Calculated properties

At the r²SCAN+rVV10 level, Er:ZrO2 in the antipolar Pbca phase, 6.25 cation% Er, with compensating V_O on 1.56% of O sites (lattice-matched to the polar phase's (001) plane under 0% biaxial strain, own minimum-energy orientation, cation disorder from a single Zr30Er2O63 SQS) shows an effective coordination number of Er of 6.4, a mean bond length of Er of 2.247 Å, an effective coordination number of Zr of 6.7, a mean bond length of Zr of 2.146 Å, an effective coordination number of O of 3.4 and a mean bond length of O of 2.148 Å.